First-principles data

* RbBa7Sc4Nb4O24 (No. 115): r²SCAN (remark: the magnetic order is undecided) net magnetic moment μ 0.02 μB per atom
* B37N35 (No. 6): r²SCAN ΔEf -1.28 eV per atom
* LiRu3 (No. 164): r²SCAN net magnetic moment μ 0.00 μB per atom
* CaY10HfON11 (No. 123): r²SCAN+rVV10 volume per atom 14.2 Å3/atom